Computed values

crystal, system, theory, remark, binding energy offset of the aluminum 2p3/2 photoemission peak from the substrate's own peak [eV]
amorphous Al2O3 with 7.2 F atoms/nm², "surface Al atom (bonded to F and 3 O; 1.6 Å below the adsorbate-free surface's top heavy atom) beside intact adsorbed EtSH, adsorbate coverage of 0.90 per nm²", PBEsol ΔSCF on r2SCAN+rVV10 geometries, "its lab check passed, but had no case like this; one small patch, and a learned potential made the glass; the surface is metastable, as it has a lower form; a bond of the surface opens", -0.10